K$_2$WO$_4$ in C2/m, no. 12 by HSE06 hybrid DFT -> calculated electronic band gap 6.20 eV
Sc$_3$Co$_2$C$_3$ in I4/mmm, no. 139 by r2SCAN meta-GGA -> maximum atomic magnetic moment μ$_{max}$ 1.71 μ_B, saturation magnetisation μ_0M_s 0.00 T, spin polarization ratio at the Fermi energy (absolute value) 0.00 %, lowest energy among non-FM spin configurations, referenced to FM -41 meV per magnetic atom
EuTa$_7$O$_{19}$ in P321, no. 150 by r2SCAN meta-GGA -> crystal density 8.51 g/cm3, energy relative to competing phases -10 meV atom⁻¹, crystal binding energy relative to isolated atoms 7.28 eV per atom
Ra$_4$Nb$_6$O$_{13}$ in I4/mmm, no. 139 by r2SCAN meta-GGA -> shear elastic modulus 78 GPa, Young's modulus of elasticity 198 GPa